formula & space group & case & functional & remark & result \\
\hline
SnSrSeO$_{6}$ & P312 & - & GGA-PBEsol & - & CBM effective mass 0.47 m₀ \\
SnHgNa$_{2}$SSe$_{3}$ & Cm & - & GGA-PBEsol & - & V/N 29.3 Å³/atom \\
Al3B3As4Sb2 & P3m1 & +1.5% biaxial strain in the (0001) plane, other dimensions held & r2SCAN+SOC & - & strain energy 5.286 meV/atom; average of the two in-plane principal stresses (tension taken as positive) 2.728 GPa \\
In4N2PAs & Cm & - & optPBE-vdW & - & V/N 21.9 Å³/atom \\
LiLa2AuO2Se2 & P-4m2 & - & vdW-DF-C09 & - & V/N 19.0 Å³/atom \\
AlNb$_{4}$C$_{2}$P & P$\bar{6}$m2 & - & r²SCAN & - & phonon-limited basal-plane resistivity at 300 K 19.79 μΩ cm; phonon contribution to the c-axis resistivity at 300 K 73.83 μΩ cm; electron-phonon coupling constant λ 0.461; electron mean free path λ (300 K) 6.244 nm \\
ordered YSe$_{0.75}$S$_{0.25}$ & Pm$\bar{3}$m & - & r²SCAN & doubtful: the k-mesh, or the interpolation on it, may be too coarse & mean density of states in a window of roughly ±0.2 eV centred on E$_{F}$ 0.448 states/eV per atom \\
Ir$_{2}$Hf$_{2}$Ca & I4/mmm & on the lattice of CaNb2Ir2 & GGA-PBEsol & - & out-of-plane (c-axis) ρλ product 11.20 10⁻¹⁶ Ω m² \\
Lu2InGaN4 & Amm2 & - & LDA & - & lowest zone-centre optic mode frequency (negative when imaginary) 69.57 1/cm; ⟨ε$_{∞}$⟩ 6.855; static refractive index n(0) averaged over directions 2.618 \\
IrAsTe & Pmn2$_{1}$ & -2% biaxial strain in the (100) plane & GGA-PBEsol & - & lowest zone-centre optic mode frequency (negative when imaginary) 96.83 1/cm \\
Ni$_{4}$PtZr & F$\bar{4}$3m & at 7.5 GPa & EAM (force field) & - & lowest zone-centre optic mode frequency (negative when imaginary) 102.0 1/cm \\
ordered Zn$_{0.5}$Hg$_{0.5}$Te & P3m1 & -1.5% biaxial strain in the (11-20) plane & Stillinger-Weber (force field) & without LO-TO splitting & highest-frequency Γ mode without LO–TO splitting 274 1/cm \\
Li$_{3}$BrICl & Cc & +0.75% biaxial strain in the (100) plane & r²SCAN & - & lattice parameter a 7.231 Å; unit-cell edge length b 12.61 Å; c 7.280 Å; calculated density 2.799 g/cm³; mean nearest-neighbour (NN) spacing 2.476 Å; shortest Li nearest-neighbour distance 2.376 Å \\
PdNO$_{2}$Br$_{6}$ & Cmmm & at 1.5 GPa & HSE06+D3(BJ) & - & calculated band-gap energy 0.00 eV \\
In$_{3}$Cd$_{3}$P$_{3}$Se$_{2}$S & Cm & at 0.5 GPa & SevenNet-l3i5 (machine-learned potential) & - & lowest zone-centre optic mode frequency (negative when imaginary) 45.44 1/cm \\
NiAuY & Imma & - & LDA & - & mean density of states in a window of roughly ±0.2 eV centred on E$_{F}$ 0.631 states/eV per atom \\
FeCa$_{2}$N$_{2}$ & C2/m & - & vdW-DF & not the ground state; doubtful: it includes the strain energy of another functional's geometry & formation energy per atom -0.96 eV per atom \\
TlSe-type In$_{0.5}$Ga$_{0.5}$Te & - & -1% biaxial strain in the (110) plane & r²SCAN & - & lattice parameter a 8.530 Å; c 6.717 Å; calculated density 5.977 g/cm³; mean nearest-neighbour (NN) spacing 2.824 Å; shortest In nearest-neighbour distance 3.359 Å; maximum first-shell In–neighbour separation r$_{max}$ 3.601 Å \\
TaNb2Cr2Mo & Cmmm & - & MACE-MPA-0 (machine-learned potential) & - & V/N 15.6 Å³/atom \\
ordered Pt$_{2}$Ge$_{0.5}$Si$_{0.5}$ & P4/mmm & - & GGA-PBEsol & - & formation energy per atom -0.58 eV per atom \\
CaBaBO$_{3}$F & P$\bar{6}$ & - & r2SCAN+D3(BJ)-ATM & - & V/N 14.7 Å³/atom \\
Sn$_{3}$Se$_{4}$Te$_{2}$ & P$\bar{3}$m1 & - & rev-vdW-DF2 & - & elastic constant C$_{33}$ 20.11 GPa; elastic constant C$_{44}$ 8.92 GPa; VRH Poisson's ratio 0.314 \\
InAl2NP2 & Imm2 & - & GGA-PBEsol & - & CBM effective mass 0.16 m₀ \\
GaAlPBi & Pmm2 & - & r2SCAN+SOC & - & V/N 25.7 Å³/atom \\
Pb$_{4}$CGe$_{3}$ & P$\bar{4}$m2 & +3% biaxial strain in the (001) plane & GGA-PBEsol & - & V/N 28.6 Å³/atom \\
VMo$_{3}$ & Cmcm & - & AM05 & - & mean density of states in a window of roughly ±0.2 eV centred on E$_{F}$ 0.555 states/eV per atom \\
MoTa$_{4}$Nb & P3m1 & - & HSE & - & calculated band-gap energy 0.00 eV \\
BeBaAsH & P3m1 & - & MACE-MPA-0 (machine-learned potential) & - & formation energy per atom -0.69 eV per atom \\
Y3ZnHgIn & I4/mmm & - & vdW-DF3-opt2 & doubtful: it includes the strain energy of another functional's geometry & formation energy per atom -0.50 eV per atom \\
Sc2InGaN4 & P4mm & - & ωB97X & - & calculated band-gap energy 6.31 eV \\
Ga$_{2}$AlLi$_{3}$O$_{6}$ & C2/m & - & GGA-PBEsol & - & CBM effective mass 0.45 m₀ \\
Mo$_{3}$Ta$_{5}$ & Im$\bar{3}$m & - & r²SCAN & - & ρ(300 K) 12.7 μΩ cm \\